Relaxed structures from a DFT study of these cases:
- HfCl4 adsorbed on a full inhibitor layer of butanoic acid (bound by nPrCOOH → C4H7O2* + ½ H2; 6.1 per nm²) on bare Cu(111)
- the reaction [C4H7O2]* + HfCl4 → Cl* + [C4H7O2]HfCl3* at a full inhibitor layer of butanoic acid (bound by nPrCOOH → C4H7O2* + ½ H2; 6.1 per nm²) on bare Cu(111)
- HfCl4 adsorbed on a full inhibitor layer of butanoic acid (bound by nPrCOOH → C4H7O2* + ½ H2; 6.1 per nm²), less one molecule per cell, on bare Cu(111)
- the reaction HfCl4 → HfCl3* + Cl* at a full inhibitor layer of butanoic acid (bound by nPrCOOH → C4H7O2* + ½ H2; 6.1 per nm²), less one molecule per cell, on bare Cu(111)
- the reaction [C4H7O2]* + HfCl4 → Cl* + [C4H7O2]HfCl3* at a full inhibitor layer of butanoic acid (bound by nPrCOOH → C4H7O2* + ½ H2; 6.1 per nm²), less one molecule per cell, on bare Cu(111)

They can include metastable forms and reference structures, such as a clean host or a free molecule. Learned potentials proposed many of the starting structures, and made any amorphous part.

A slab (C36Cl4Cu108H63HfO18), relaxed in r2SCAN+rVV10 with the first 54 atoms held:
230
Lattice="13.0813 0 0 -6.5407 11.3288 0 0 0 30" pbc="T T F"
Cu 2.907 0 6
Cu 7.267 0 6
Cu 11.628 0 6
Cu 0.727 1.259 6
Cu 5.087 1.259 6
Cu 9.448 1.259 6
Cu -1.454 2.518 6
Cu 2.907 2.518 6
Cu 7.267 2.518 6
Cu 0.727 3.776 6
Cu 5.087 3.776 6
Cu 9.448 3.776 6
Cu -1.454 5.035 6
Cu 2.907 5.035 6
Cu 7.267 5.035 6
Cu -3.634 6.294 6
Cu 0.727 6.294 6
Cu 5.087 6.294 6
Cu -1.454 7.553 6
Cu 2.907 7.553 6
Cu 7.267 7.553 6
Cu -3.634 8.811 6
Cu 0.727 8.811 6
Cu 5.087 8.811 6
Cu -5.814 10.07 6
Cu -1.453 10.07 6
Cu 2.907 10.07 6
Cu 1.454 0 8.056
Cu 5.814 0 8.056
Cu 10.174 0 8.056
Cu -0.727 1.259 8.056
Cu 3.634 1.259 8.056
Cu 7.994 1.259 8.056
Cu 1.454 2.518 8.056
Cu 5.814 2.518 8.056
Cu 10.174 2.518 8.056
Cu -0.727 3.776 8.056
Cu 3.634 3.776 8.056
Cu 7.994 3.776 8.056
Cu -2.907 5.035 8.056
Cu 1.454 5.035 8.056
Cu 5.814 5.035 8.056
Cu -0.727 6.294 8.056
Cu 3.634 6.294 8.056
Cu 7.994 6.294 8.056
Cu -2.907 7.553 8.056
Cu 1.454 7.553 8.056
Cu 5.814 7.553 8.056
Cu -5.087 8.811 8.056
Cu -0.727 8.811 8.056
Cu 3.634 8.811 8.056
Cu -2.907 10.07 8.056
Cu 1.454 10.07 8.056
Cu 5.814 10.07 8.056
Cu 2.172 1.25 10.138
Cu 6.551 1.223 10.081
Cu -0.014 2.475 10.129
Cu 4.341 2.512 10.107
Cu 8.744 2.483 10.118
Cu 2.167 3.727 10.069
Cu 10.911 3.74 10.09
Cu 6.544 3.77 10.076
Cu -0.016 5.028 10.102
Cu 4.338 5.018 10.055
Cu 8.715 5.017 10.086
Cu -2.186 6.284 10.078
Cu 2.156 6.3 10.095
Cu 6.546 6.276 10.085
Cu -0.005 7.548 10.082
Cu 4.348 7.533 10.101
Cu 8.703 7.567 10.116
Cu -2.21 8.797 10.104
Cu 2.174 8.793 10.133
Cu 6.532 8.825 10.097
Cu 0.014 10.06 10.114
Cu 4.338 10.057 10.138
Cu -2.2 11.314 10.072
Cu 10.892 1.244 10.156
Cu -4.374 10.063 10.167
Cu 2.176 11.306 10.188
Cu 6.53 11.307 10.165
Cu 2.887 5.004 12.006
Cu 5.069 6.229 12.046
Cu 5.108 1.269 12.059
Cu 7.259 2.501 12.062
Cu 0.697 3.731 12.068
Cu 5.11 3.727 12.089
Cu 9.434 3.745 12.093
Cu -1.499 5.032 12.094
Cu 7.337 5.001 12.149
Cu 0.67 6.304 12.137
Cu 9.419 6.323 12.065
Cu -1.494 7.549 12.098
Cu 7.256 7.525 12.093
Cu 0.686 8.803 12.144
Cu 5.077 8.773 12.101
Cu -1.465 10.069 12.06
Cu -3.567 11.327 12.145
Cu 7.204 0.013 12.235
Cu 0.758 1.237 12.189
Cu 9.395 1.258 12.249
Cu -1.428 2.505 12.2
Cu 2.962 2.52 12.234
Cu 2.912 7.487 12.172
Cu 2.858 9.995 12.211
Cu -5.792 10.054 12.219
Cu 5.05 11.301 12.169
Cu -3.611 8.802 12.251
O 1.631 4.693 13.572
O 5.036 5.026 13.678
O -2.707 4.708 13.78
O 6.051 7.913 13.752
Cl -0.213 7.536 14.014
O 3.056 0.216 14.062
O 1.044 1.218 14.112
O 2.558 9.61 14.118
O 4.841 11.287 14.083
O 9.465 1.12 14.233
O -1.379 2.968 14.206
O 7.212 4.984 14.193
O 3 7.418 14.177
O -3.528 8.243 14.205
O 7.198 9.762 14.237
O 0.086 11.126 14.198
O 3.02 3.176 14.416
C 6.01 5.004 14.525
C 10.835 3.794 14.567
C 2.179 4.065 14.582
C 6.544 8.771 14.59
C 10.442 0.494 14.735
C 2.061 0.722 14.667
C 2.74 8.518 14.735
H 5.327 1.936 14.983
C 6.341 0.144 15.341
C -3.205 8.178 15.402
H 6.976 2.127 15.549
H 8.8 6.377 15.619
C 6.047 1.567 15.726
H 1.405 5.575 15.776
H 9.737 2.729 15.947
C 10.252 3.69 15.949
H 0.614 4.058 15.899
C 1.611 4.511 15.891
C 5.553 4.997 15.938
H 4.812 4.199 16
H 4.97 5.916 16.036
C 6.258 8.46 16.03
O -2.537 9.099 16.009
H 9.492 4.453 16.085
H -2.612 6.362 16.148
H 5.168 8.429 16.125
C 10.601 0.4 16.231
C 2.154 0.731 16.161
C -3.542 6.94 16.19
H 6.58 7.427 16.191
C 2.631 8.626 16.241
O -0.247 10.592 16.306
H 0.056 0.831 16.439
H 3.052 1.302 16.4
H 1.651 9.065 16.443
H 4.626 10.816 16.426
H 11.292 1.208 16.488
H 3.344 9.394 16.539
H -4.172 11.038 16.47
H 0.85 2.344 16.586
H 3.671 6.811 16.605
H -0.917 3.135 16.696
H 2.028 11.215 16.711
H 6.609 10.409 16.789
C 0.942 1.3 16.861
H 7.149 3.964 16.918
H 7.345 5.684 16.852
H 1.965 6.741 16.921
C -1.76 3.734 17.039
C 6.604 4.905 17.015
C 2.841 7.363 17.042
H -5.118 9.346 16.957
C 6.878 9.391 17.047
C 9.379 0.482 17.127
C 5.506 1.759 17.143
H 2.733 3.164 17.134
H -1.392 4.758 17.124
H 9.011 1.507 17.162
H 4.961 2.702 17.176
C 2.372 4.193 17.169
H 3.257 4.824 17.226
H 4.741 1 17.328
Cl -0.547 7.199 17.511
C -3.943 7.172 17.647
Hf -1.235 9.46 17.577
H 8.076 7.395 17.691
H -3.47 8.08 18.025
H 7.246 2.517 18.22
H 7.043 0.773 18.318
C 6.509 1.716 18.287
H 8.925 5.128 18.319
C 0.982 1.155 18.372
C 10.88 3.211 18.405
H 0.639 3.791 18.414
C 1.535 4.41 18.423
C 5.999 5.053 18.404
H 11.042 2.141 18.482
H 1.217 5.447 18.519
H 5.481 6.011 18.496
C 3.07 7.578 18.528
C 6.454 9.086 18.481
C 3.172 11.327 18.538
H 9.824 3.388 18.604
H 5.266 4.271 18.612
C 9.426 6.046 18.618
H 3.123 10.242 18.6
H 1.013 0.111 18.671
H -2.589 5.844 18.693
H 6.342 8.014 18.658
H 3.955 8.184 18.719
H 5.499 9.557 18.716
H 10.721 0.295 18.836
H 0.109 1.613 18.841
H 1.871 1.63 18.794
Cl -2.965 10.382 18.913
H 3.214 6.622 19.035
H 2.215 8.071 18.991
H 5.99 1.82 19.241
H -1.635 3.685 19.208
H 6.76 5.008 19.184
H 7.189 9.454 19.198
H 9.017 0.389 19.28
H 2.105 4.152 19.318
Cl 0.27 9.768 19.414
H 9.064 6.312 19.614

A slab (C36Cu108H63O18), relaxed in r2SCAN+rVV10 with the first 54 atoms held:
225
Lattice="13.0813 0 0 -6.5407 11.3288 0 0 0 27.5" pbc="T T F"
Cu 2.907 0 6
Cu 7.267 0 6
Cu 11.628 0 6
Cu 0.727 1.259 6
Cu 5.087 1.259 6
Cu 9.448 1.259 6
Cu -1.454 2.518 6
Cu 2.907 2.518 6
Cu 7.267 2.518 6
Cu 0.727 3.776 6
Cu 5.087 3.776 6
Cu 9.448 3.776 6
Cu -1.454 5.035 6
Cu 2.907 5.035 6
Cu 7.267 5.035 6
Cu -3.634 6.294 6
Cu 0.727 6.294 6
Cu 5.087 6.294 6
Cu -1.454 7.553 6
Cu 2.907 7.553 6
Cu 7.267 7.553 6
Cu -3.634 8.811 6
Cu 0.727 8.811 6
Cu 5.087 8.811 6
Cu -5.814 10.07 6
Cu -1.453 10.07 6
Cu 2.907 10.07 6
Cu 1.454 0 8.055
Cu 5.814 0 8.055
Cu 10.174 0 8.055
Cu -0.727 1.259 8.055
Cu 3.634 1.259 8.055
Cu 7.994 1.259 8.055
Cu 1.454 2.518 8.055
Cu 5.814 2.518 8.055
Cu 10.174 2.518 8.055
Cu -0.727 3.776 8.055
Cu 3.634 3.776 8.055
Cu 7.994 3.776 8.055
Cu -2.907 5.035 8.055
Cu 1.454 5.035 8.055
Cu 5.814 5.035 8.055
Cu -0.727 6.294 8.055
Cu 3.634 6.294 8.055
Cu 7.994 6.294 8.055
Cu -2.907 7.553 8.055
Cu 1.454 7.553 8.055
Cu 5.814 7.553 8.055
Cu -5.087 8.811 8.055
Cu -0.727 8.811 8.055
Cu 3.634 8.811 8.055
Cu -2.907 10.07 8.055
Cu 1.454 10.07 8.055
Cu 5.814 10.07 8.055
Cu 6.526 1.239 10.075
Cu 2.166 1.256 10.146
Cu -0.013 2.474 10.149
Cu 8.739 2.496 10.104
Cu 2.17 3.729 10.076
Cu 10.909 3.741 10.089
Cu 6.529 3.774 10.083
Cu -0.018 5.015 10.078
Cu 4.336 5.015 10.082
Cu 8.71 5.034 10.112
Cu -2.193 6.287 10.082
Cu 2.173 6.28 10.067
Cu 6.531 6.265 10.102
Cu 4.359 7.515 10.104
Cu -0.011 7.56 10.12
Cu 8.702 7.551 10.087
Cu -2.189 8.817 10.114
Cu 2.189 8.791 10.089
Cu 6.541 8.82 10.093
Cu 4.35 10.05 10.114
Cu -4.384 10.07 10.143
Cu 0.005 10.06 10.099
Cu -2.197 11.314 10.111
Cu 2.177 11.319 10.124
Cu 10.899 1.25 10.157
Cu 4.343 2.492 10.154
Cu 6.527 11.305 10.178
Cu 7.266 2.523 12.046
Cu 2.865 4.994 12.039
Cu 7.288 0.028 12.11
Cu 0.699 3.743 12.075
Cu 5.082 3.747 12.121
Cu 9.446 3.754 12.086
Cu -1.443 5.028 12.07
Cu 5.063 6.195 12.125
Cu 0.688 6.301 12.076
Cu 9.395 6.317 12.095
Cu -1.379 7.548 12.149
Cu 2.906 7.472 12.11
Cu 7.244 7.51 12.08
Cu -3.668 8.834 12.124
Cu 0.747 8.791 12.14
Cu 5.061 8.768 12.077
Cu -1.434 10.025 12.133
Cu 2.886 10.031 12.129
Cu -3.619 11.32 12.136
Cu 0.716 1.228 12.223
Cu 5.101 1.301 12.162
Cu 9.405 1.275 12.212
Cu -1.431 2.497 12.24
Cu 7.308 4.986 12.186
Cu 5.039 11.284 12.168
Cu 2.924 2.511 12.253
Cu 7.254 10.027 12.261
O -2.845 7.604 13.544
O -0.739 11.3 13.591
O -2.622 4.711 13.705
O 1.607 4.757 13.658
O 5.921 7.86 13.692
O 4.96 4.983 13.836
O 1.814 9.44 13.876
O 2.899 0.057 14.065
O 2.851 7.473 14.112
O 4.575 10.996 14.051
O 0.889 1.063 14.177
O 9.392 1.099 14.212
O 7.158 4.799 14.212
O -1.439 2.933 14.34
O 7.172 9.585 14.33
O 2.86 3.064 14.382
C 10.846 3.854 14.597
C 2.047 3.976 14.598
C 5.974 4.825 14.611
C 2.321 8.501 14.589
C 6.484 8.593 14.606
C 10.31 0.393 14.709
C 1.908 0.54 14.697
C -3.092 7.388 14.836
C -0.754 11.203 14.923
H 4.909 1.781 15.086
O 8.865 7.188 15.245
H -1.122 8.054 15.293
H 6.602 1.717 15.544
O -0.664 10.14 15.5
C 5.642 1.19 15.644
H -1.472 6.381 15.714
C -1.879 7.401 15.727
H 0.545 3.508 15.917
C 10.188 4.017 15.94
C 1.391 4.206 15.931
H 9.633 4.956 15.932
H 0.952 5.205 15.909
H 9.437 3.221 15.964
H 6.613 7.061 15.964
C 6.236 8.084 15.998
H 4.927 3.804 16.105
C 5.634 4.639 16.065
H 5.149 8.003 16.118
C 2.299 8.704 16.079
C 10.558 0.426 16.191
C 2.051 0.502 16.189
H 11.293 1.225 16.315
H 1.387 9.253 16.323
H 3.133 9.383 16.283
H 2.844 1.217 16.409
H 5.048 5.516 16.358
H -4.084 10.847 16.443
H 3.233 6.82 16.46
H 4.541 10.834 16.459
H 0.016 0.16 16.659
H 7.32 3.504 16.747
H 0.479 1.825 16.788
H -5.187 9.114 16.845
H 2.021 11.298 16.814
H 8.963 1.653 16.943
H 7.53 5.23 16.872
H 1.532 6.868 16.858
C 2.457 7.445 16.91
C 0.816 0.809 17
C 6.799 4.428 17.013
C 9.365 0.65 17.095
C 5.215 1.04 17.108
H -1.224 4.705 17.111
C -2.231 7.836 17.143
H -2.676 8.836 17.087
H 4.487 0.231 17.163
H -1.459 2.975 17.178
H 2.688 3.014 17.163
C -1.993 3.929 17.165
C 2.233 4.006 17.181
H 3.058 4.721 17.179
C 6.889 8.82 17.15
H 4.688 1.954 17.401
H 6.337 9.735 17.37
H -3.006 7.176 17.543
H -0.272 8.562 17.673
H 0.25 11.133 17.923
C 6.305 0.758 18.125
H 7.065 1.54 18.128
C -1.024 7.874 18.065
H -0.565 6.885 18.159
H 7.581 7.079 18.232
C 2.788 7.756 18.362
C 6.965 7.963 18.405
H 3.732 8.304 18.436
C 1.063 0.633 18.491
H 9.523 3.333 18.547
H 0.6 3.461 18.507
C 10.293 4.103 18.452
C 1.416 4.183 18.454
C 6.334 4.373 18.462
H 9.791 5.073 18.471
H 0.977 5.183 18.503
C 9.754 0.448 18.553
H 5.638 3.547 18.624
H 5.819 5.296 18.74
H 5.975 7.622 18.719
H 3.557 10.753 18.723
H -5.156 10.942 18.716
H 10.572 1.117 18.835
H 1.848 1.307 18.845
H 2.012 8.373 18.822
H 2.884 6.844 18.956
H 5.877 0.707 19.13
H 0.163 0.835 19.078
H 7.172 4.241 19.148
H -1.297 8.209 19.067
H 8.919 0.635 19.229
H 7.401 8.518 19.239
H -2.143 4.042 19.33
H 2.038 4.051 19.342

A slab (C32Cl4Cu108H56HfO16), relaxed in r2SCAN+rVV10 with the first 54 atoms held:
217
Lattice="13.0813 0 0 -6.5407 11.3288 0 0 0 30" pbc="T T F"
Cu 2.907 0 6
Cu 7.267 0 6
Cu 11.628 0 6
Cu 0.727 1.259 6
Cu 5.087 1.259 6
Cu 9.448 1.259 6
Cu -1.454 2.518 6
Cu 2.907 2.518 6
Cu 7.267 2.518 6
Cu 0.727 3.776 6
Cu 5.087 3.776 6
Cu 9.448 3.776 6
Cu -1.454 5.035 6
Cu 2.907 5.035 6
Cu 7.267 5.035 6
Cu -3.634 6.294 6
Cu 0.727 6.294 6
Cu 5.087 6.294 6
Cu -1.454 7.553 6
Cu 2.907 7.553 6
Cu 7.267 7.553 6
Cu -3.634 8.811 6
Cu 0.727 8.811 6
Cu 5.087 8.811 6
Cu -5.814 10.07 6
Cu -1.453 10.07 6
Cu 2.907 10.07 6
Cu 1.454 0 8.056
Cu 5.814 0 8.056
Cu 10.174 0 8.056
Cu -0.727 1.259 8.056
Cu 3.634 1.259 8.056
Cu 7.994 1.259 8.056
Cu 1.454 2.518 8.056
Cu 5.814 2.518 8.056
Cu 10.174 2.518 8.056
Cu -0.727 3.776 8.056
Cu 3.634 3.776 8.056
Cu 7.994 3.776 8.056
Cu -2.907 5.035 8.056
Cu 1.454 5.035 8.056
Cu 5.814 5.035 8.056
Cu -0.727 6.294 8.056
Cu 3.634 6.294 8.056
Cu 7.994 6.294 8.056
Cu -2.907 7.553 8.056
Cu 1.454 7.553 8.056
Cu 5.814 7.553 8.056
Cu -5.087 8.811 8.056
Cu -0.727 8.811 8.056
Cu 3.634 8.811 8.056
Cu -2.907 10.07 8.056
Cu 1.454 10.07 8.056
Cu 5.814 10.07 8.056
Cu 6.514 1.228 10.137
Cu 10.865 1.241 10.087
Cu 2.176 1.251 10.069
Cu -0.006 2.502 10.06
Cu 8.713 2.515 10.093
Cu 2.194 3.761 10.108
Cu 6.514 3.771 10.1
Cu 10.891 3.76 10.06
Cu -0.011 5.038 10.091
Cu 4.336 4.996 10.13
Cu 8.708 5.036 10.132
Cu -2.2 6.293 10.122
Cu 6.549 6.273 10.125
Cu -0.003 7.53 10.102
Cu 4.337 7.522 10.092
Cu -2.209 8.797 10.083
Cu 2.195 8.79 10.117
Cu 6.548 8.787 10.102
Cu -4.389 10.04 10.122
Cu 0.009 10.066 10.101
Cu 4.345 10.058 10.076
Cu -2.181 11.308 10.1
Cu 2.168 11.309 10.142
Cu 6.542 11.285 10.097
Cu 4.36 2.496 10.158
Cu 2.177 6.289 10.161
Cu 8.712 7.536 10.178
Cu 0.692 3.731 12.05
Cu 5.079 8.79 12.033
Cu 11.616 0.001 12.079
Cu 0.69 1.24 12.081
Cu -1.413 2.462 12.065
Cu 2.84 2.471 12.147
Cu 7.253 2.496 12.061
Cu 9.464 3.757 12.092
Cu -1.45 4.999 12.082
Cu 5.055 6.266 12.076
Cu -1.467 7.547 12.105
Cu 0.775 8.79 12.07
Cu -1.437 10.048 12.072
Cu -3.676 11.312 12.052
Cu 5.058 1.2 12.226
Cu 9.463 1.282 12.151
Cu 5.065 3.747 12.201
Cu 2.871 4.997 12.187
Cu 7.262 4.995 12.169
Cu -3.641 6.333 12.239
Cu 0.675 6.267 12.177
Cu 2.913 7.536 12.247
Cu 7.201 7.529 12.189
Cu -3.676 8.851 12.184
Cu 2.938 10.054 12.163
Cu 7.198 10.093 12.239
Cu 0.736 11.308 12.212
O -2.412 4.195 13.734
O -1.182 8.785 13.767
O 4.54 0.845 14.136
O 9.22 1.524 14.074
O 2.644 2.048 14.055
O 7.39 4.378 14.058
O 2.585 4.964 14.116
O 0.583 5.982 14.131
O 6.999 7.671 14.125
O 3.476 9.994 14.072
O 7.451 0.14 14.18
O 5.24 3.746 14.178
O 3.162 7.779 14.235
O -3.355 9.105 14.165
O 7.031 9.916 14.227
O -3.309 6.168 14.266
C -2.825 5.065 14.592
C -2.179 8.969 14.561
C 8.354 0.847 14.702
C 3.54 1.41 14.672
C 6.35 4.023 14.698
C 1.595 5.469 14.701
C 7.109 8.771 14.747
C 3.489 8.901 14.712
H 10.874 2.609 15.721
H -0.821 3.654 15.841
H 0.184 8.452 15.909
C 10.377 4.668 16.039
C -1.868 9.05 16.025
H -0.924 7.127 16.11
C 3.946 8.963 16.149
C 8.433 0.915 16.208
C 3.416 1.319 16.172
C 6.481 3.968 16.2
C 1.594 5.451 16.21
H 7.524 5.837 16.209
C 7.358 8.628 16.229
H -1.603 10.097 16.215
H 1.278 1.238 16.343
C -1.806 3.46 16.277
H 4.626 8.126 16.318
H 8.293 8.062 16.307
H 4.5 9.894 16.288
H 1.945 2.845 16.418
H 7.336 3.332 16.44
H 9.355 4.456 16.375
H 3.607 6.108 16.449
C -0.719 8.147 16.444
H 3.606 0.283 16.466
H 9.26 0.258 16.506
H 6.322 1.111 16.478
H 8.763 1.921 16.479
H 3.43 4.38 16.483
H 0.937 4.632 16.53
H 1.1 6.363 16.545
H 4.255 1.893 16.583
H 5.587 3.519 16.635
H -2.382 5.543 16.613
H 5.825 5.964 16.598
H 6.594 7.954 16.619
H -2.78 8.839 16.59
H 0.372 10.823 16.693
C 2.107 1.821 16.752
C 2.971 5.307 16.834
C 6.721 5.361 16.775
H -4.763 10.448 16.817
H 6.577 10.546 16.8
C 7.144 0.539 16.915
H 2.048 9.628 16.931
H 2.309 7.906 17.038
C -5.669 9.891 17.062
C 2.802 8.871 17.156
C -1.679 3.126 17.755
H -1.064 2.236 17.906
C -0.499 8.186 17.948
H 10.423 2.931 18.203
C 2.133 1.742 18.272
H -1.222 3.948 18.315
C 7.049 5.321 18.259
H 0.3 7.514 18.267
H -0.246 9.193 18.291
C 7.222 0.766 18.417
H 7.985 4.782 18.438
C 2.904 5.348 18.354
H -1.415 7.87 18.461
C 7.374 9.551 18.547
H 2.271 0.712 18.606
H 7.425 1.817 18.644
C 3.301 9.037 18.583
H 1.211 2.119 18.719
H 2.964 2.325 18.678
H 2.262 4.554 18.741
H 2.495 6.298 18.709
H 7.165 6.327 18.669
H 3.775 10.013 18.722
H 6.266 4.813 18.828
H 3.892 5.229 18.805
H 4.044 8.272 18.828
H -4.858 8.92 18.825
H 6.463 8.997 18.791
H 8.023 0.173 18.867
H 6.288 0.495 18.912
H -5.683 10.442 19.175
H 2.485 8.953 19.304
Cl -2.474 10.382 20.247
Cl -3.174 6.632 20.289
Hf -2.022 8.371 21.282
Cl 0.245 7.961 21.376
Cl -2.776 8.537 23.443

A slab (C32Cl4Cu108H56HfO16), relaxed in r2SCAN+rVV10 with the first 54 atoms held:
217
Lattice="13.0813 0 0 -6.5407 11.3288 0 0 0 30" pbc="T T F"
Cu 2.907 0 6
Cu 7.267 0 6
Cu 11.628 0 6
Cu 0.727 1.259 6
Cu 5.087 1.259 6
Cu 9.448 1.259 6
Cu -1.454 2.518 6
Cu 2.907 2.518 6
Cu 7.267 2.518 6
Cu 0.727 3.776 6
Cu 5.087 3.776 6
Cu 9.448 3.776 6
Cu -1.454 5.035 6
Cu 2.907 5.035 6
Cu 7.267 5.035 6
Cu -3.634 6.294 6
Cu 0.727 6.294 6
Cu 5.087 6.294 6
Cu -1.454 7.553 6
Cu 2.907 7.553 6
Cu 7.267 7.553 6
Cu -3.634 8.811 6
Cu 0.727 8.811 6
Cu 5.087 8.811 6
Cu -5.814 10.07 6
Cu -1.453 10.07 6
Cu 2.907 10.07 6
Cu 1.454 0 8.056
Cu 5.814 0 8.056
Cu 10.174 0 8.056
Cu -0.727 1.259 8.056
Cu 3.634 1.259 8.056
Cu 7.994 1.259 8.056
Cu 1.454 2.518 8.056
Cu 5.814 2.518 8.056
Cu 10.174 2.518 8.056
Cu -0.727 3.776 8.056
Cu 3.634 3.776 8.056
Cu 7.994 3.776 8.056
Cu -2.907 5.035 8.056
Cu 1.454 5.035 8.056
Cu 5.814 5.035 8.056
Cu -0.727 6.294 8.056
Cu 3.634 6.294 8.056
Cu 7.994 6.294 8.056
Cu -2.907 7.553 8.056
Cu 1.454 7.553 8.056
Cu 5.814 7.553 8.056
Cu -5.087 8.811 8.056
Cu -0.727 8.811 8.056
Cu 3.634 8.811 8.056
Cu -2.907 10.07 8.056
Cu 1.454 10.07 8.056
Cu 5.814 10.07 8.056
Cu 2.16 1.236 10.093
Cu 6.544 1.248 10.057
Cu 10.871 1.241 10.088
Cu 0.012 2.508 10.1
Cu 4.361 2.517 10.096
Cu 8.721 2.512 10.123
Cu 2.182 3.746 10.094
Cu 6.532 3.763 10.132
Cu 10.886 3.762 10.057
Cu -0.009 5.02 10.097
Cu 4.335 5.003 10.111
Cu 8.701 5.032 10.149
Cu -2.21 6.272 10.089
Cu 2.165 6.286 10.136
Cu 6.537 6.262 10.093
Cu -0.001 7.534 10.072
Cu 4.341 7.535 10.101
Cu -2.206 8.814 10.083
Cu 2.19 8.794 10.112
Cu 6.537 8.806 10.089
Cu 4.347 10.034 10.114
Cu -4.387 10.059 10.149
Cu -0.011 10.073 10.095
Cu -2.195 11.296 10.097
Cu 2.19 11.305 10.141
Cu 6.545 11.319 10.118
Cu 8.723 7.543 10.153
Cu 5.099 1.229 12.03
Cu 11.643 2.486 12.044
Cu -1.481 7.55 12.021
Cu 2.918 2.457 12.095
Cu 7.264 2.485 12.101
Cu 0.731 3.76 12.114
Cu 9.458 3.761 12.128
Cu -1.461 4.995 12.07
Cu 2.873 4.99 12.144
Cu 5.038 6.233 12.056
Cu 0.63 6.327 12.147
Cu 7.246 7.504 12.084
Cu 0.718 8.806 12.058
Cu 5.082 8.792 12.102
Cu -3.641 11.321 12.132
Cu 0.721 11.305 12.106
Cu 5.057 11.318 12.073
Cu 0.664 1.273 12.191
Cu 9.502 1.268 12.207
Cu 5.058 3.748 12.192
Cu 7.261 4.996 12.207
Cu -3.636 6.332 12.226
Cu 2.869 7.505 12.2
Cu -3.659 8.844 12.189
Cu 2.895 10.041 12.211
Cu -1.435 10.052 12.154
Cu 7.214 10.108 12.204
O 3.066 1.234 13.832
O 7.065 1.269 13.799
O -2.419 4.191 13.802
O 6.011 7.94 13.769
O 1.832 4.379 13.889
O 0.426 6.102 14.139
O -3.433 9.039 14.15
O -1.272 9.624 14.096
O 9.253 1.409 14.22
O 0.87 1.454 14.204
O 5.114 3.87 14.17
O 7.162 4.8 14.188
O -3.297 6.196 14.243
O 3.031 7.595 14.187
O 3.084 9.841 14.178
O 7.003 9.882 14.254
C 8.077 1.23 14.595
C 2.039 1.304 14.608
C -2.735 5.141 14.608
C 1.17 5.208 14.607
C 6.692 8.713 14.553
C 3.238 8.716 14.732
C -2.303 9.188 14.687
C 6.125 4.353 14.754
H 8.079 7.546 15.537
H -1.228 3.125 15.849
C 7.158 8.072 15.828
H -0.584 11.188 15.755
H -0.439 7.586 15.876
C 7.786 0.928 16.042
H 5.733 1.559 16
H 3.218 4.123 16.021
C -2.333 4.959 16.046
C 2.338 1.163 16.075
C 1.289 5.05 16.096
H 6.44 7.297 16.103
C -2.178 8.809 16.143
H 2.865 0.206 16.176
H 10.169 2.891 16.159
H -1.432 5.57 16.179
C 3.748 8.722 16.156
H 8.391 0.048 16.288
H 3.084 1.925 16.332
C 6.06 4.427 16.266
H 3.266 5.847 16.259
H 4.443 7.885 16.256
H -2.907 8.016 16.328
H 4.296 9.654 16.316
C 6.312 0.702 16.351
C 11.021 3.514 16.443
H 0.751 4.133 16.36
H -0.088 9.201 16.417
H 5.397 5.27 16.498
H 0.374 0.524 16.625
H 8.203 1.742 16.646
H 5.533 3.541 16.629
H 8.092 3.839 16.636
C 2.735 4.94 16.562
H 0.778 5.882 16.586
C -0.782 8.371 16.558
H -3.099 5.416 16.679
H 7.828 5.559 16.665
H -4.877 9.727 16.672
H -2.494 9.671 16.747
H 0.679 2.209 16.946
C 1.133 1.217 16.997
C 7.391 4.608 16.973
H 2.068 7.678 16.99
C 7.423 9.028 16.974
H 1.964 9.418 17.147
C 2.656 8.573 17.21
H 6.529 9.63 17.165
C 6.067 0.458 17.833
C -1.776 3.382 17.932
H 5.007 0.287 18.04
C -0.766 7.892 18.002
C 2.817 4.738 18.067
H -1.435 7.039 18.14
H -4.356 7.7 18.106
H 11.508 2.344 18.206
H -0.909 3.982 18.231
C 7.816 8.292 18.247
H 0.078 10.913 18.192
H 0.232 7.584 18.321
C 1.511 0.889 18.434
H 6.386 1.313 18.437
H 2.289 3.829 18.368
H 3.852 4.65 18.407
H 10.454 3.724 18.527
C 7.236 4.555 18.486
H -4.601 11.215 18.505
H 2.36 5.574 18.604
H 7.025 7.61 18.569
C 3.247 8.492 18.61
H 3.921 7.636 18.7
H -1.101 8.682 18.68
H 2.262 1.585 18.818
H 6.858 3.582 18.81
H 6.527 5.311 18.836
H 3.822 9.392 18.843
H 8.184 4.733 18.996
H 0.647 0.931 19.099
H -5.09 9 19.062
H 2.469 8.387 19.37
Cl -2.931 6.292 20.623
Cl -2.794 10.086 20.755
Hf -3.572 8.175 21.784
Cl 7.219 8.238 22.007
Cl -2.641 8.065 23.882
